Crystal; Case; Functional; Remark; Result
bare TiN(100) slab; "reaction Mo(CO)6 → Mo(CO)5* + CO* at a full inhibitor layer of methanethiol (bound by MeSH → CH3S* + ½ H2; 6.2 per nm²), supercell area of 1.78 nm²"; rev-vdW-DF2//r2SCAN+rVV10; "not checked against measurements; from a constrained structure, not a true saddle"; "transition-state energy (relative to the separated reactants) 3.25 eV; activation barrier (from the adsorbed state) 3.58 eV; shift of the transition-state energy by the inhibitor (inhibited less uninhibited surface, each at its best site) 3.83 eV"
bare Pt(111); "reaction Hf(NMe2)4 → Hf(NMe2)3* + NMe2* (Hf(NMe2)4 = tetrakis(dimethylamido)hafnium) at a full inhibitor layer of butanal (bound by butanal → C4H7O* + ½ H2; 5.4 per nm²), 1.67 nm² cell"; rev-vdW-DF2//r2SCAN+rVV10; "not checked against measurements; from a constrained structure, not a true saddle; the reference layer relaxed to a lower form"; "transition-state energy (relative to the separated reactants) 3.62 eV; activation barrier (from the adsorbed state) 4.15 eV; shift of the transition-state energy by the inhibitor (inhibited less uninhibited surface, each at its best site) 6.18 eV"
amorphous Si3N4 with 4.3 NH2 and 4.3 NH per nm²; "reaction N-H* + Hf(NMe2)4 → N-Hf(NMe2)3* + HNMe2 (Hf(NMe2)4 = tetrakis(dimethylamido)hafnium) at a full inhibitor layer of benzoic acid (bound by PhCOOH + NH2* → C7H5O2* + NH3; 4.3 per nm²), less one molecule per cell,, 1.16 nm² cell"; rev-vdW-DF2//r2SCAN+rVV10; "not checked against measurements; a higher saddle may lie on the way; its edge-sharing tetrahedra may be unusually reactive; one patch of a glass that a learned potential made; the slab has a lower form"; "transition-state energy (relative to the separated reactants) 3.38 eV; activation barrier (from the adsorbed state) 4.04 eV; shift of the transition-state energy by the inhibitor (inhibited less uninhibited surface, each at its best site) 4.02 eV"
Ru(0001) (clean surface); "reaction Ru(tmm)(CO)3 → C7H5O3Ru* + H* (by C-H scission; Ru(tmm)(CO)3 = tricarbonyl(trimethylenemethane)ruthenium) at a full inhibitor layer of 1,3-diisopropylimidazol-2-ylidene (bound by IiPr → C9H15N2* + ½ H2; 1.9 per nm²), supercell area of 1.57 nm²"; optB88-vdW//r2SCAN+rVV10; "not checked against measurements; the inhibitors move aside, over an unknown barrier"; "transition-state energy (relative to the separated reactants) 0.81 eV; activation barrier (from the adsorbed state) 1.39 eV; shift of the transition-state energy by the inhibitor (inhibited less uninhibited surface, each at its best site) 3.53 eV; reaction energy (from the separated reactants to the adsorbed products) 0.17 eV"
amorphous InGaZnO4 surface with an OH density of 6.9 nm⁻²; reaction MoF6 → MoF5* + F* (with one of the surface's O pulled off it and onto the Mo), supercell area of 1.16 nm²; rev-vdW-DF2//r2SCAN+rVV10; "r2SCAN+rVV10 missed its lab check on barriers; an approximate top, which may be no true saddle; one patch of a glass that a learned potential made; other bonds change too; the saddle covers only part of the step; the saddle may be that of another motion; the slab has a lower form"; transition-state energy (relative to the separated reactants) -1.70 eV
amorphous HfO2 with 6.7 OH per nm²; "reaction O-H* + HfCp(OMe)3 → O-Hf(OMe)3* + CpH (HfCp(OMe)3 = (cyclopentadienyl)trimethoxohafnium) at a full inhibitor layer of aniline (bound by aniline + OH* → C6H6N* + H2O; 4.2 per nm²), less one molecule per cell,, 1.19 nm² cell"; rev-vdW-DF2//r2SCAN+rVV10; "not checked against measurements; a higher saddle may lie on the way; one patch of a glass that a learned potential made; the top may be a constrained point on the way into the layer"; "transition-state energy (relative to the separated reactants) 0.17 eV; activation barrier (from the adsorbed state) 0.99 eV; shift of the transition-state energy by the inhibitor (inhibited less uninhibited surface, each at its best site) 1.45 eV"
2×1-reconstructed Ge(100) with both atoms of each dimer terminated by one H apiece; reaction Ge-H* + MoOCl4 → Ge-(MoOCl4·H)*, supercell area of 1.28 nm²; HSE06-D3(BJ)//r2SCAN+rVV10; "r2SCAN+rVV10 missed its lab check on barriers; a higher saddle may lie on the way"; transition-state energy (relative to the separated reactants) -0.08 eV
amorphous SiO2 surface with an OH density of 4.1 nm⁻²; "reaction O-[C5H10F3Si]* + HfCl4 → O-HfCl3* + [C5H10F3Si]Cl at a full inhibitor layer of (dimethylamino)dimethyl(3,3,3-trifluoropropyl)silane (bound by SiMe2(C2H4CF3)(NMe2) + H* → SiC5H10F3* + C2H7N; 2.1 per nm²), less one molecule per cell,, supercell area of 1.45 nm²"; ωB97M-V//r2SCAN+rVV10; "not checked against measurements; one patch of a glass that a learned potential made; the slab has a lower form"; "transition-state energy (relative to the separated reactants) 0.18 eV; activation barrier (from the adsorbed state) 1.20 eV; reaction energy (from the separated reactants to the adsorbed products) -0.98 eV; reaction energy (from the separated reactants to the separated products) -0.11 eV"
model of the native oxide film on cobalt, wurtzite CoO(0001) with bridging OH at a surface density of 5.7 nm⁻²; "reaction O-H* + Ru(tmm)(CO)3 → O-Ru(CO)3(tmm·H)* (Ru(tmm)(CO)3 = tricarbonyl(trimethylenemethane)ruthenium) at a full inhibitor layer of (dimethylamino)trimethylsilane (bound by SiMe3(NMe2) + H* → SiC3H9* + C2H7N; 2.8 per nm²), supercell area of 1.40 nm²"; r2SCAN+rVV10; "not checked against measurements; from a constrained structure, not a true saddle"; "transition-state energy (relative to the separated reactants) 4.22 eV; activation barrier (from the adsorbed state) 4.60 eV; shift of the transition-state energy by the inhibitor (inhibited less uninhibited surface, each at its best site) 4.02 eV"
bare Mo(110); "reaction MoF6 → MoF4* + F* + F* at a full inhibitor layer of pyridine (bound by pyridine → C5H4N* + ½ H2; 4.6 per nm²), 1.54 nm² cell"; r2SCAN+rVV10; "not checked against measurements; the inhibitors move aside, over an unknown barrier; the top may be a constrained point on the way into the layer"; transition-state energy (relative to the separated reactants) -1.60 eV
bare NiAl(110) slab; "reaction [C4H9S]* + MoCl5 → Cl* + [C4H9S]MoCl4 at a full inhibitor layer of butanethiol (bound by BuSH → C4H9S* + ½ H2; 6.5 per nm²), supercell area of 0.92 nm²"; rev-vdW-DF2//r2SCAN+rVV10; "not checked against measurements; an inhibitor lifts off the surface, over an unknown barrier; from a constrained structure, not a true saddle; includes a rearrangement of the surface; the top is only an upper limit; the top may be a constrained point on the way into the layer"; transition-state energy (relative to the separated reactants) 1.27 eV
uncovered t-W2N(001), β-Mo2N prototype; reaction Ru(tmm)(CO)3 → Ru(tmm)(CO)2* + CO* (Ru(tmm)(CO)3 = tricarbonyl(trimethylenemethane)ruthenium), supercell area of 1.46 nm²; optB88-vdW//r2SCAN+rVV10; "r2SCAN+rVV10 missed its lab check on barriers; an unconfirmed saddle; its electronic state is in doubt; the saddle may be that of another motion; the slab has a lower form"; transition-state energy (relative to the separated reactants) -3.42 eV
a-WO3 with 4.1 OH/nm² (W native oxide model); "reaction C5H13O3Si* + H2 → C5H14O3Si + H* at a full inhibitor layer of trimethoxy(propyl)silane (bound by Si(nPr)(OMe)3 + H* → SiC5H13O2* + CH4O; 2.0 per nm²), supercell area of 1.46 nm²"; ωB97M-V//r2SCAN+rVV10; "r2SCAN+rVV10 missed its lab check on layers' densities and losses; one patch of a glass that a learned potential made; the reference surface relaxed to a lower form"; "transition-state energy (relative to the separated reactants) 2.20 eV; reaction energy (from the separated reactants to the adsorbed products) 1.26 eV; reaction energy (from the separated reactants to the separated products) 2.19 eV; desorption energy of the gaseous product 0.94 eV"
W(110) (clean surface); "reaction [C4H9S]* + HfCp2Me2 → Me* + [C4H9S]Hf(C5H5)2Me (HfCp2Me2 = bis(cyclopentadienyl)dimethylhafnium) at a full inhibitor layer of butanethiol (bound by BuSH → C4H9S* + ½ H2; 6.1 per nm²), supercell area of 1.48 nm²"; rev-vdW-DF2//r2SCAN+rVV10; "not checked against measurements; from a constrained structure, not a true saddle"; "transition-state energy (relative to the separated reactants) 8.42 eV; activation barrier (from the adsorbed state) 8.81 eV"
Rh(111) (clean surface); "reaction Hf(NMe2)4 → C8H23HfN4* + H* (by C-H scission; Hf(NMe2)4 = tetrakis(dimethylamido)hafnium) at a full inhibitor layer of (dimethylamino)trimethylsilane (bound by SiMe3(NMe2) → SiC5H14N* + ½ H2; 2.0 per nm²), supercell area of 0.99 nm²"; optB88-vdW//r2SCAN+rVV10; "not checked against measurements; its electronic state is in doubt; r2SCAN+rVV10's magnetism here may be an artefact"; "transition-state energy (relative to the separated reactants) -0.27 eV; activation barrier (from the adsorbed state) 0.99 eV; shift of the transition-state energy by the inhibitor (inhibited less uninhibited surface, each at its best site) 2.53 eV; reaction energy (from the separated reactants to the adsorbed products) -0.72 eV"
Cu2O(100) with 5.6 bridging OH per 100 Å² (model for the native oxide on copper); reaction O-H* + MoO2(acac)2 → O-MoO(OH)(acac)2* (MoO2(acac)2 = bis(acetylacetonato)dioxomolybdenum), supercell area of 1.43 nm²; r2SCAN+rVV10; "this method missed its lab check on barriers; a higher saddle may lie on the way; an unconfirmed saddle"; transition-state energy (relative to the separated reactants) -0.34 eV